Computed values

monoclinic BiAsO₃ (space group P2₁/c, monoclinic); r²SCAN+rVV10 and r²SCAN; electron Fröhlich coupling constant 2.02; polaron binding energy for electrons 93 meV; electron polaron mass 0.86 m₀; Fröhlich α (holes) 3.29; hole polaron binding energy 154 meV; effective mass of the hole polaron 3.2 m₀
rhombohedral HgGa₄P₄Se (space group R3m, rhombohedral), at T = 600 K; DFT (r2SCAN); lattice thermal conductivity 2.1 W/m-K; lattice thermal conductivity κ_pure of isotopically pure material 2.1 W/m-K; κ_L at 100 nm grain size 1.8 W/m-K; lattice contribution to the thermal diffusivity 1.1 mm²/s; isochoric heat capacity Cv 1.86 MJ/(m³ K); anharmonic phonon linewidth as a percentage of phonon frequency (weighted by heat capacity) 6.9